{"formula": "IrAs", "sg": "P212121, no. 19", "case": "NSP calculation", "xc": "DFT (r2SCAN)", "density [g/cm³]": 13.77, "cohesive energy [eV/atom]": 5.19, "states at Fermi level [per eV per atom]": 0.359}
{"formula": "GeH2I2", "sg": "Fmm2, no. 42", "xc": "r2SCAN+rVV10", "density [g/cm³]": 4.13, "energy above competing phases [meV/atom]": 62, "cohesive energy [eV/atom]": 2.45}
{"formula": "Mg2TiO4", "sg": "Cmmm, no. 65", "xc": "DFT (r2SCAN)", "density [g/cm³]": 3.55, "energy above competing phases [meV/atom]": 79, "cohesive energy [eV/atom]": 5.87, "experiment": "Mg2TiO4 (inverse spinel, Fd-3m): density 3.55 g/cm³"}
{"formula": "SbSF", "sg": "Pnma, no. 62", "xc": "DFT (r2SCAN)", "density [g/cm³]": 4.20, "energy above competing phases [meV/atom]": 74, "cohesive energy [eV/atom]": 3.32}
{"formula": "RbNaTa2O6", "sg": "Pmm2, no. 25", "xc": "DFT (r2SCAN)", "density [g/cm³]": 7.38, "energy above competing phases [meV/atom]": 28, "cohesive energy [eV/atom]": 6.33}
{"formula": "PdAg2", "sg": "I4/mmm", "xc": "DFT-PBEsol", "density [g/cm³]": 11.25, "states at Fermi level [per eV per atom]": 0.37}
{"formula": "LiYCSe", "sg": "C2/m, no. 12", "xc": "r2SCAN+rVV10", "density [g/cm³]": 4.44, "energy above competing phases [meV/atom]": 9, "cohesive energy [eV/atom]": 5.34, "states at Fermi level [per eV per atom]": 0.20}
{"formula": "Mg3N", "sg": "P63/mmc", "xc": "DFT-PBE", "density [g/cm³]": 2.06, "energy above competing phases [meV/atom]": 90, "cohesive energy [eV/atom]": 2.81, "states at Fermi level [per eV per atom]": 0.28}
{"formula": "Lu2N", "sg": "R-3m", "xc": "DFT (r2SCAN)", "density [g/cm³]": 10.88, "cohesive energy [eV/atom]": 5.79, "states at Fermi level [per eV per atom]": 0.445}
{"formula": "L12 Zr3Al", "xc": "DFT-PBEsol", "density [g/cm³]": 6.16, "states at Fermi level [per eV per atom]": 0.67, "experiment": "density 5.971 g/cm³ (X-ray density)"}
{"formula": "K2ThSb2", "sg": "P-3m1", "xc": "r2SCAN+rVV10", "density [g/cm³]": 4.96, "cohesive energy [eV/atom]": 3.49}
{"formula": "double perovskite Ba2ZnWO6", "xc": "DFT (r2SCAN)", "density [g/cm³]": 7.67, "energy above competing phases [meV/atom]": -17, "cohesive energy [eV/atom]": 5.76}
{"formula": "TlAgSe", "sg": "Pnma, no. 62", "xc": "r2SCAN+rVV10", "density [g/cm³]": 8.99, "cohesive energy [eV/atom]": 3.05, "experiment": "density 8.93 g/cm³ (TiNiSi type, X-ray diffraction)"}
{"formula": "Rb2SrBeI6", "sg": "Cmc21, no. 36", "xc": "DFT (r2SCAN)", "density [g/cm³]": 3.73, "energy above competing phases [meV/atom]": 25, "cohesive energy [eV/atom]": 2.93}
{"formula": "PtCdGe", "sg": "F-43m, no. 216", "xc": "DFT (r2SCAN)", "density [g/cm³]": 10.63, "energy above competing phases [meV/atom]": 117, "cohesive energy [eV/atom]": 3.79, "states at Fermi level [per eV per atom]": 0.52}
{"formula": "InBAs2", "sg": "I-42d, no. 122", "xc": "DFT (r2SCAN)", "density [g/cm³]": 5.76, "energy above competing phases [meV/atom]": 188, "cohesive energy [eV/atom]": 3.65}
{"formula": "Dy3Hg3Sn2", "sg": "Cmcm", "xc": "DFT (r2SCAN)", "density [g/cm³]": 11.11, "energy above competing phases [meV/atom]": 2, "states at Fermi level [per eV per atom]": 0.52}
{"formula": "Mg3In2N", "sg": "P-3m1", "xc": "DFT (r2SCAN)", "density [g/cm³]": 4.46, "energy above competing phases [meV/atom]": 72, "cohesive energy [eV/atom]": 2.84, "states at Fermi level [per eV per atom]": 0.18}
{"formula": "LiBeGe", "sg": "F-43m, no. 216", "xc": "DFT-PBEsol", "density [g/cm³]": 3.61, "states at Fermi level [per eV per atom]": 0.33}
{"formula": "CdSb2Br2", "sg": "R-3m, no. 166", "xc": "rev-vdW-DF2", "density [g/cm³]": 5.33, "energy above competing phases [meV/atom]": 48}
{"formula": "Li2O2", "sg": "Cmce, no. 64", "xc": "DFT (r2SCAN)", "density [g/cm³]": 2.23, "cohesive energy [eV/atom]": 3.68, "experiment": "Li2O2 (P63/mmc): density 2.26 g/cm³"}
{"formula": "ScMoC2", "sg": "P63/mmc", "xc": "DFT-PBEsol", "density [g/cm³]": 6.32, "states at Fermi level [per eV per atom]": 0.68}
{"formula": "LaTiOS2", "sg": "Pnma", "xc": "r2SCAN+rVV10", "density [g/cm³]": 4.91, "cohesive energy [eV/atom]": 6.26}
{"formula": "GaBrCl", "sg": "C2/m, no. 12", "xc": "r2SCAN+D4", "density [g/cm³]": 3.51, "energy above competing phases [meV/atom]": 0}